DFT results

| Compound | Case | Method | Remark | Lower limit of log10 of the uptake rate on hydroxylated Si over that on SiO2 (150 °C) | Lower limit of log10 of the uptake rate on hydroxylated Si over that on SiO2 (250 °C) | Lower limit of log10 of the uptake rate on hydroxylated Si over that on SiO2 (350 °C) | Upper limit of log10 of the uptake rate on hydroxylated Si over that on SiO2 (150 °C) | Upper limit of log10 of the uptake rate on hydroxylated Si over that on SiO2 (250 °C) | Upper limit of log10 of the uptake rate on hydroxylated Si over that on SiO2 (350 °C) |
|---|---|---|---|---|---|---|---|---|---|
| partially OH-terminated Si(100)-(2×1) (one OH plus one H per dimer, every OH on the same side of the row) relative to amorphous SiO2 with 4.1 OH per nm² | initial uptake of tricarbonyl(trimethylenemethane)ruthenium with no inhibitor, 10 Pa precursor partial pressure | transition-state theory on r²SCAN+rVV10 (no better than guessing on published processes) | this method missed its lab check on sticking probabilities; first steps on ideal surfaces, not a film's selectivity; one patch of a glass that a learned potential made; the limits are for a further step that takes 1 s or no time; the reference surface relaxed to a lower form; the slab has a lower form; this approach missed its lab check on selectivity | -4.7 | -6.2 | -7.1 | -3.7 | -1.4 | 0.9 |